Calculated properties

Compound	Symmetry	System	Functional	Result
La6TeO12	R-3	temperature: 900, bands: hse06, carriers: electrons, doping: 19	phonons at Γ and the response to a field (r2SCAN)	static relative permittivity supplied to AMSET 17.3; effective polar phonon frequency in energy units 60 meV
GaSb9Sr11	Iba2	temperature: 300	Boltzmann equation in PET-MAD, on a structure that the potential relaxed and DFT didn't	directionally averaged lattice contribution to the thermal conductivity at 300 K (MLFF + BTE) 0.51 W/mK; maximum directional lattice thermal conductivity κ_lat at T = 300 K (BTE with MLIP force constants) 0.53 W/mK; Boltzmann-transport lattice thermal conductivity κl along the poorest-conducting direction at 300 K from a machine-learned force field 0.48 W/mK; κL anisotropy (max/min) at 300 K from the phonon BTE with an ML potential 1.09; κL,avg (300 K, isotopically pure, BTE, MLIP) 0.51 W/mK; phonon ⟨Γ/ω⟩ at 300 K (MLIP, BTE) 2.77 %
FeKO4Si	P2_1	-	r2SCAN+U+rVV10	largest atomic magnetic moment 3.84 μB; μ0M 0.00 T; ferromagnetic stabilization energy relative to the lowest competing magnetic order -17 meV per magnetic atom
Al2Ba3Sb4	Pnnm	-	HSE06	net magnetization 0.00 μB per atom
As2S3	C2	(100) surface	r2SCAN+rVV10	surface energy per unit area 0.15 J/m2
ZnWO4	P2/c	-	HSE06	calculated minimum vertical gap between the valence and conduction bands 4.44 eV; calculated band gap with SOC 4.41 eV
Cs2PtSe8Te8	P-4b2	temperature: 300	r2SCAN+rVV10	c-axis κ_lat at 300 K from first-principles Boltzmann transport (r²SCAN) 0.18 W/mK
Ga4S4Sn	Pa-3	-	r2SCAN, on the structure from HSEsol	high-frequency dielectric constant calculated with r2SCAN 7.53
chalcopyrite magnesium silicon nitride	-	-	a fit to the RPA's screening (on r2SCAN's bands)	screening wavenumber 1.41 Å⁻¹
NbMoN	P4/nmm	-	r2SCAN	V/N 12.4 Å³ per atom
AsGe2Se	R-3m	-	r2SCAN	V/N 20.5 Å³ per atom
HfN4TaTi2	P-3m1	-	r2SCAN	heat of formation -1.73 eV per atom